Computed values

r²SCAN predicts that Mo3Ru (P2/m) has a ΔHf of 0.11 eV per atom.

vdW-DF-cx predicts that Ba2TcH7 (#8) has a ΔHf of -0.55 eV per atom.

GGA-PBEsol gives CsKHfF6 (P312) a ΔHf of -3.43 eV per atom.

GGA-PBEsol predicts that Mn8CN (Fm-3m) (remark: doubtful) has a ΔHf of -0.16 eV per atom.

MACE-MPA-0 (machine-learned potential) predicts that Pb2HfZrO6 (#44) has a ΔHf of -2.61 eV per atom.

rVV10 predicts that HfTaSnSe6 (#156) has a ΔHf of -0.73 eV per atom.

LDA predicts that Cu3Ag (#65) has a ΔHf of 0.10 eV per atom.

BEEF-vdW gives Ba2SiS2Se2 (P21/m) a ΔHf of -1.66 eV per atom.

GGA-PBEsol predicts that CsPb2F5 (#139) has a ΔHf of -2.41 eV per atom.

BEEF-vdW predicts that AgHg2GaSe4 (#121) has a ΔHf of -0.27 eV per atom.

MS0 predicts that Sc4AuAg3 (P4/mmm) has a ΔHf of -0.57 eV per atom.

In the lab, CuInTe2 (I-42d) shows a formation enthalpy of -107.1 kJ/mol. r²SCAN predicts that CuAu-type copper indium telluride has a ΔHf of -0.36 eV per atom.